Calculated properties

* indium gallium oxide (amorphous, 1 In per 1 Ga), O atom (bonded to 1 In and 2 Ga; 3.35 Å from the defect) at interstitial H (charge +1; as a hydroxyl; nearest metals In at 2.7 Å, In at 2.7 Å, In at 2.7 Å, Ga at 3.0 Å and In at 3.3 Å): HSE06 on r2SCAN geometries (remark: such values missed their lab check; a learned potential made the glass) nuclear quadrupole coupling constant C_Q of ¹⁷O 4.90 MHz
* gas-phase ion-pair formation e⁻ + AcOnBu → CH3CH2CH2CH2OCO⁺ + CH3⁻ + e⁻, parent molecule: butyl acetate: ωB97M-V//ωB97X-D3(BJ) (remark: not checked against measurements) thermochemical threshold at 0 K 10.78 eV
* NiSi [Pnma], free-standing 2.34 nm thick (010) film, 14 atomic layers, 300 K, current along [100], by projection on atomic spheres: r2SCAN meta-GGA fraction of the ballistic conductance carried by layer 7 from the top (Ni/Si) 7.0 %
* wurtzite AlN with Sb on 33.3% of the cation sites, stress-free, one quasi-random Al32Sb16N48 cell: r2SCAN+rVV10 (remark: the gap is narrow, which makes responses unsure) average Born dynamical charge of Al transverse to the c axis 2.80 e, mean transverse (Born) effective charge Z*<sub>T</sub> of Al for displacement and polarization along c 2.91 e, average Born dynamical charge of Sb transverse to the c axis 3.28 e, mean transverse (Born) effective charge Z*<sub>T</sub> of Sb for displacement and polarization along c 3.71 e, average Born dynamical charge of N transverse to the c axis -2.96 e, mean transverse (Born) effective charge Z*<sub>T</sub> of N for displacement and polarization along c -3.18 e
* CH<sub>2</sub>C(CH<sub>2</sub>)CHO/Ru(10-11): rev-vdW-DF2 smallest bond length between C of the adsorbate and Ru of the surface 2.10 Å, smallest bond length between O of the adsorbate and Ru of the surface 2.15 Å, largest C-C bond length inside the adsorbate 1.48 Å, intra-adsorbate C–O bond length 1.39 Å
* diamond cubic Si [Fd-3m], S on Si's site next to interstitial O, charge +2, Cs symmetry: HSE06 at r2SCAN's lattice average distance between the defect O and its 2 neighbouring Si atoms in a supercell of 64 lattice sites sampled at a single k-point 1.612 Å
* reaction Mo((CH3)3CNH)N* → Mo((CH3)3CN)N* + H* on Mo/N-terminated β-Mo2N(001): harmonic transition-state theory on optB88-vdW//rev-vdW-DF2 (remark: the same calculation in rev-vdW-DF2 missed its lab check on barriers; the program warned about an electronic state) log10 of the reverse rate coefficient in s⁻¹ per surface site at 300 °C, for unit coverages of the reacting species 2.1
* a-In–Ga–Zn–O with cation ratio In:Ga:Zn = 1:3:6, O atom (of a hydroxyl; neighbours Zn at 2.08 Å (which has 5 O), Zn at 2.15 Å (5 O), In at 2.32 Å (6 O); H at 0.966 Å; 0.97 Å from the defect) at interstitial H (charge +1; as a hydroxyl; nearest metals Zn at 2.5 Å, Zn at 2.5 Å, Zn at 2.5 Å, In at 2.6 Å and Zn at 3.1 Å): r2SCAN meta-GGA (remark: such values missed their lab check; a learned potential made the glass) nuclear quadrupole coupling constant C_Q of ¹⁷O -5.86 MHz, asymmetry parameter of the nuclear quadrupole interaction 0.61
* A-lanthanum(III) oxide, point defect V<sub>La</sub>, spin-polarized, total moment 0 μB at charge state -1 and 1 μB at charge state -2, not the lowest-energy structure but a metastable one at charge state -2: HISS (remark: a lower electronic state was found; one charge is never the lowest (negative U); such values missed their lab check) reorganization energy in charge state -1, from the optimized geometry of charge state -2 3.32 eV, reorganization energy in charge state -2, from the optimized geometry of charge state -1 3.48 eV
* fluorinated rutile SnO2(110), with 4.7 terminal F and 4.7 bridging F per nm², etch step *SnF + *O + HF(g) + H2O(g) → *SnF-F + *O-H + H2O(g) (HF splitting its H-F bond over SnF and O, with H2O as the proton's relay), 1.29 nm² cell: ωB97M-V//r2SCAN+rVV10 (remark: not checked against measurements; other bonds change too; sensitive to the slab's thickness) reaction energy ΔE = E(separated products) − E(separated reactants), best site found 1.13 eV
* gaseous Mg(allyl)2⁻, doublet, rearranged, anion of: bis(allyl)magnesium: ωB97X-D3(BJ) d<sub>min</sub>(Mg–C) 2.192 Å
* gas-phase reaction SiClI3 → SiClI + I2: RPBE//ωB97M-V (remark: the same calculation in ωB97M-V missed its lab check on main-group barriers) activation enthalpy ΔH‡ at 298 K, one step 249.1 kJ mol⁻¹
* gallium zinc oxide (amorphous, 1 Ga per 5 Zn), O atom (bonded to 1 Ga and 3 Zn; 3.22 Å from the defect) at interstitial H (charge +1; as a hydroxyl; nearest metals Zn at 2.4 Å, Zn at 2.5 Å, Zn at 2.5 Å, Zn at 2.6 Å and Zn at 2.6 Å): LAK on r2SCAN geometries (remark: such values missed their lab check; a learned potential made the glass; the sign means little, as η is near 1) nuclear quadrupole coupling constant C_Q of ¹⁷O -1.93 MHz
* clean (110) facet of Mo, reaction MoOF4 → MoF4* + O* at a full inhibitor layer of acetylacetone (enol) (bound by Hacac → C5H7O2* + ½ H2; 3.3 per nm²), cell footprint 1.54 nm², gas pressure set to 10 Pa: transition-state theory on r2SCAN+rVV10 (remark: not checked against measurements; each molecule is taken to wait as the bound ion; from a constrained structure, not a true saddle; the adsorbed precursor is ionized, so this holds only at about one per cell; the product can fall back, so it assumes a further step that takes 1 s; with estimated vibrations) log10 of the net turnover frequency in s⁻¹ at 250 °C, neglecting competing reactions -10.2, log10 of the net turnover frequency in s⁻¹ at 400 °C, neglecting competing reactions -10.7, log10 of the net turnover frequency in s⁻¹ at 550 °C, neglecting competing reactions -11.1
* B-doped wurtzite Al<sub>0.75</sub>Sc<sub>0.25</sub>N with B on 8.33% of cation sites, (0001)-oriented film at -2% epitaxial strain, biaxial, one Al<sub>32</sub>Sc<sub>12</sub>B<sub>4</sub>N<sub>48</sub> special quasirandom structure, uniform switching through the hexagonal layered (h-BN-type) phase: DFT (PBEsol) (remark: the same calculation in r2SCAN+rVV10 missed its lab check; real films switch at far lower fields) E<sub>c</sub>,int from the path's maximum slope, forward direction 26.0 MV/cm, intrinsic E<sub>c</sub> from the steepest slope of the path (backward) 27.0 MV/cm
* aqueous Si-O scission with HF<sub>2</sub>⁻ as the etching species (Si(OSiH<sub>3</sub>)(OH)<sub>2</sub>-OSiH<sub>3</sub> cluster for SiO<sub>2</sub>), 3 extra explicit H2O, [etchant] = 1 M, associative pathway: B3LYP-D4/C-PCM (remark: this method missed its lab check) G(top) − G(bottom) at 25 °C for the two points that set the ωB97M-V barrier 59.0 kJ mol⁻¹